Computed values

Formula, Case, Functional, Remark, Initial-state O 1s binding-energy shift (relative to its element's mean in the defect-free film) [eV], Initial-state O 1s binding-energy shift (relative to the same atom without the defect) [eV]
a-In–Ga–Zn–O with cation ratio In:Ga:Zn = 10:1:1, "O atom (bonded to 3 In; 3.73 Å from the defect) at an O vacancy (charge +2; the missing O was bonded to 3 In and 1 Ga; nearest metals Ga at 2.0 Å, In at 2.3 Å, In at 2.4 Å, In at 2.9 Å and In at 3.5 Å)", r²SCAN, "not checked against measurements; a learned potential made the glass; includes a lasting rearrangement of the glass; without the cell's charged background, about 0.2 eV higher per unit of positive charge; with the core hole its sign may differ", -1.15, -0.17
amorphous indium zinc oxide with an atomic In:Zn ratio of 2:1, "O atom (bonded to 4 In; 3.91 Å from the defect) at an O vacancy holding two H (charge +2; as one H on metal and a hydroxyl; the missing O was bonded to 2 In and 2 Zn; nearest metals Zn at 2.2 Å, In at 2.2 Å, Zn at 2.3 Å, In at 2.6 Å and In at 2.9 Å)", r²SCAN, "not checked against measurements; a learned potential made the glass; includes a lasting rearrangement of the glass; without the cell's charged background, about 0.2 eV higher per unit of positive charge; with the core hole its sign may differ", 0.58, 0.05
amorphous indium gallium oxide with an atomic In:Ga ratio of 1:1, "O atom (bonded to 1 In and 2 Ga; 2.94 Å from the defect) at an O vacancy holding one H (charge +1; as H on metal; the missing O was bonded to 1 In and 2 Ga; nearest metals Ga at 1.9 Å, In at 2.3 Å, Ga at 2.8 Å, In at 3.5 Å and In at 3.6 Å)", r²SCAN, "not checked against measurements; a learned potential made the glass; without the cell's charged background, about 0.2 eV higher per unit of positive charge; with the core hole its sign may differ", 0.09, -0.21
amorphous indium zinc oxide with an atomic In:Zn ratio of 1:2, "O atom (bonded to 1 In and 3 Zn; 3.03 Å from the defect) at an O vacancy (charge +2; the missing O was bonded to 2 In and 2 Zn; nearest metals In at 2.4 Å, In at 2.4 Å, Zn at 2.5 Å, Zn at 2.5 Å and Zn at 2.8 Å)", r²SCAN, "not checked against measurements; a learned potential made the glass; includes a lasting rearrangement of the glass; without the cell's charged background, about 0.2 eV higher per unit of positive charge; with the core hole its sign may differ", -0.51, -0.20